Simulation summary

clean Si(001)-2×1 at an in-plane strain of −3.0%, reaction C (adatom) + Si (top layer) → C (top layer) + Si (adatom) (an adatom's exchange into the top layer), surface supercell of 2.22 nm² / transition-state theory on rev-vdW-DF2//r2SCAN+rVV10 (remark: not checked against measurements) / log k (base 10, s⁻¹), 400 °C 5.8 / log k (base 10, s⁻¹), 600 °C 7.5 / log k (base 10, s⁻¹), 800 °C 8.5 / log k (base 10, s⁻¹), 1000 °C 9.3
clean Si(001)-2×1 at an in-plane strain of −3.0%, reaction As (adatom) + Si (top layer) → As (top layer) + Si (adatom) (an adatom's exchange into the top layer), surface supercell of 2.22 nm² / transition-state theory on HSE06-D3(BJ)//r2SCAN+rVV10 (remark: not checked against measurements; a bare dimer is flat rather than buckled in some state) / log k (base 10, s⁻¹), 400 °C 4.5 / log k (base 10, s⁻¹), 600 °C 6.4 / log k (base 10, s⁻¹), 800 °C 7.6 / log k (base 10, s⁻¹), 1000 °C 8.4